crystal  space group  system  method  result
Ca₂Bi₂(PO₄)₃Cl  P1  -  r2SCAN+rVV10  B0 51 GPa
InGeF₇  P2₁  nonmagnetic calculation  r2SCAN+U+rVV10  E_form -2.71 eV per atom
Ni₂GeTe₅  P3m1  -  r2SCAN+rVV10  E_form -0.18 eV per atom
zinc aluminum selenide  Fd3̄m  (311) face  r2SCAN meta-GGA  surface energy γ 0.49 J m⁻²